FePt2Ag [P4/mmm] by PBEsol -> net magnetic moment 0.87 μB/atom
α-oxygen by r2SCAN0 -> net magnetic moment 1.00 μB/atom